Simulation summary

At the optB88-vdW//rev-vdW-DF2 level, the reaction NH2* + O* → NH* + OH* on Cu(111) (remark: not checked against measurements) shows a ΔE_rxn (species adsorbed separately) of -0.13 eV.
At the optB88-vdW//rev-vdW-DF2 level, the reaction Ru(EtCp)(dmpd)* + H* → Ru(EtCp)* + Hdmpd* on Ru(0001) (Hdmpd: 2,4-dimethyl-1,3-pentadiene, dmpd: 2,4-dimethylpentadienyl) (remark: this method puts whole depositions too far uphill; an adsorbed state has a lower form, perhaps behind a barrier) shows a ΔE_rxn (species adsorbed separately) of -2.23 eV.
At the rev-vdW-DF2 level, the reaction Ti(CH3CH(CH3)O)* → Ti(CH3C(CH3)O)* + H* on Si-terminated C49-TiSi2(021) (axes a < c < b) (remark: this method puts whole depositions too far uphill) shows a ΔE_rxn (species adsorbed separately) of 0.27 eV.
According to rev-vdW-DF2//r2SCAN+rVV10, the reaction [C2H3O2]* + Mo(C6H6)2 → [C2H3O2]Mo(C6H6)* + C6H6 at a full inhibitor layer of acetic acid (bound by AcOH + OH* → C2H3O2* + H2O; 3.4 per nm²), less one molecule per cell, on amorphous SiO2 with 4.1 OH per 100 Å² of surface (1.45 nm² surface unit cell) (remark: not checked against measurements; a structure isn't fully relaxed; one patch of a glass that a learned potential made; the slab has a lower form) has a reaction energy from the separated reactants to the separated products of 1.17 eV.
At the r2SCAN+rVV10//rev-vdW-DF2 level, H transfer from adsorbed cyclo[C(CH2)CHCHCHCH] to the Si-terminated PtSi(011) surface (indexed with b < a < c) to form adsorbed cyclo[C(CH2)CCHCHCH] (remark: not checked against measurements) shows a ΔE_rxn (species adsorbed separately) of 0.41 eV.
At the optB88-vdW//rev-vdW-DF2 level, Al(CH3)F2* dissociation to Al(CH3)F* + F* at the (110) surface of molybdenum (remark: this method puts whole depositions too far uphill) shows a ΔE_rxn (species adsorbed separately) of 0.52 eV.
According to rev-vdW-DF2, the reaction CpH* → (Cp)* + H* on Si-terminated TiSi(210) (axes b < c < a) (remark: not checked against measurements) has a ΔE_rxn (species adsorbed separately) of -0.67 eV.
At the optB88-vdW//rev-vdW-DF2 level, the reaction CH2CH* → CH2C* + H* on Si-terminated MnP-type RhSi(011) (axes b < a < c) (remark: not checked against measurements) shows a ΔE_rxn (species adsorbed separately) of 0.64 eV.
According to rev-vdW-DF2, the reaction IrO(Cp)* → Ir(Cp)* + O* on Ir(211) (remark: this method puts whole depositions too far uphill) has a ΔE_rxn (species adsorbed separately) of -0.88 eV.
At the ωB97M-V//r2SCAN+rVV10 level, the etch step HCl(g) → Cl (on 1 Ti) + H (on 1 O) (HCl splitting its H-Cl bond, starting over Ti and O) on uncovered (110) surface of TiO2 in the rutile structure (surface unit cell of 1.15 nm²) (remark: not checked against measurements; sensitive to the slab's thickness) shows an energy of the product relative to the separated reactants of -1.56 eV.
According to RPBE//rev-vdW-DF2, H elimination from cyclo[CH2CHCHCHCHCH]* to give C6H6* and H* on the (0001) facet of Co (remark: not checked against measurements) has a ΔE_rxn (species adsorbed separately) of -0.47 eV.
At the optB88-vdW//rev-vdW-DF2 level, AlHI(ads) → AlH(ads) + I(ads) on NiAl(110) with mixed Al/Ni termination (remark: this method puts whole depositions too far uphill) shows a ΔE_rxn (species adsorbed separately) of 0.05 eV.
At the r2SCAN+rVV10//rev-vdW-DF2 level, the reaction Al(CH3)2BrCl* + TiBr3* → Ti(CH3)Br3* + Al(CH3)BrCl* on Al-terminated Al3Ti(110) (remark: this method puts whole depositions too far uphill; may include the slab's own magnetism; the program warned about an electronic state) shows a ΔE_rxn (species adsorbed separately) of -0.59 eV.
According to RPBE//rev-vdW-DF2, the reaction Al(CH3CH(CH2)CH3)(EtCp)* → Al(EtCp)* + CH3CH(CH2)CH3* on Al/Ir-terminated IrAl(110) (remark: this method puts whole depositions too far uphill) has a ΔE_rxn (species adsorbed separately) of -0.39 eV.
According to RPBE//rev-vdW-DF2, dissociation of adsorbed H2 into 2 adsorbed H atoms on N/Ti-terminated TiN(100) (remark: not checked against measurements) has a ΔE_rxn (species adsorbed separately) of 0.54 eV.
According to r2SCAN+rVV10//rev-vdW-DF2, the dissociation step Mo(NH)(PF3)2(ad) → Mo(PF3)2(ad) + NH(ad) on β-Mo2N(001) with mixed Mo/N termination (remark: this method puts whole depositions too far uphill) has a ΔE_rxn (species adsorbed separately) of 0.01 eV.
According to rev-vdW-DF2//r2SCAN+rVV10, the reaction Mo(CO)6 → Mo(CO)5* + CO* at a full inhibitor layer of benzotriazole (bound by benzotriazole → C6H5N3*; 2.0 per nm²) on W (110), bare (1.48 nm² surface unit cell) (remark: not checked against measurements) has a ΔE, separated reactants → adsorbed products of -1.61 eV.
At the r2SCAN+rVV10//rev-vdW-DF2 level, RhF3* dissociation to RhF2* + F* at the (111) surface of rhodium (remark: this method puts whole depositions too far uphill; the slab's lower magnetic state isn't used) shows a ΔE_rxn (species adsorbed separately) of -0.18 eV.
At the ωB97M-V//r2SCAN+rVV10 level, the reaction C2H5O* + H2 → C2H6O + H* at a full inhibitor layer of iodoethane (bound by EtI + H* → C2H5* + HI; 4.5 per nm²) on amorphous Al2O3 with 7.2 OH per 100 Å² of surface (1.11 nm² surface unit cell) (remark: r2SCAN+rVV10 missed its lab check on layers' densities and losses; one patch of a glass that a learned potential made; the slab has a lower form) shows a ΔE, separated reactants → adsorbed products of 1.55 eV, a reaction energy from the separated reactants to the separated products of 2.16 eV and an energy of desorption of the volatile product of 0.61 eV.
According to rev-vdW-DF2, I atom transfer from adsorbed SiI3CH2CHCH2 to the Si-terminated CoSi2(111) surface, leaving SiI2CH2CHCH2* (remark: not checked against measurements) has a ΔE_rxn (species adsorbed separately) of -1.53 eV.
According to HSE06-D3(BJ)//r2SCAN+rVV10, the reaction SiMe3(NMe2) → SiMe3* + NMe2* (with further changes of bonds; SiMe3(NMe2) = (dimethylamino)trimethylsilane) on hydroxylated monoclinic HfO2(-111) surface with 2.3 terminal and 2.3 bridging OH groups per nm² (1.31 nm² surface unit cell) (remark: not checked against measurements; other bonds change too) has a ΔE, separated reactants → adsorbed products of -2.69 eV.
At the RPBE//rev-vdW-DF2 level, CH2NCH* → CH2* + HCN* on the Ni/Si-terminated NiSi(010) surface (b < a < c) (remark: not checked against measurements) shows a ΔE_rxn (species adsorbed separately) of -0.41 eV.
At the r2SCAN+rVV10//rev-vdW-DF2 level, the dissociation of Ta(NH3)I2* into Ta(NH3)I* and I* on N-terminated ε-TaN(10-11) (remark: this method puts whole depositions too far uphill) shows a ΔE_rxn (species adsorbed separately) of -0.12 eV.
According to r2SCAN on r2SCAN+rVV10 geometries, the reaction Si-C + HF → Si-F + H-C of one molecule with one Si-C bond in amorphous SiBCN with 8 at.% H (Si28B24N54C8H10 model) (site selected as typical, Si–C distance 1.96 Å, first shell of 3 N and 1 C for the attacked Si, 1 B and 3 Si for the leaving C, Si–C–neighbor angles 80°, 108°, 134°) (remark: the same calculation in r2SCAN+rVV10 missed its lab check on reaction energies; the glass is a bond-switching model; other bonds change too; this glass's gap and easiest reactions may be those of defects; the molecule splits at another bond first) has an E(product) − E(empty glass) − E(free molecule) of -0.47 eV.
According to RPBE//rev-vdW-DF2, the splitting of CH2NCH* into CH2N* and CH* on the tetragonal MoSi2(112) surface with silicon as the outermost layer (remark: not checked against measurements; the surface itself rearranges) has a ΔE_rxn (species adsorbed separately) of -0.46 eV.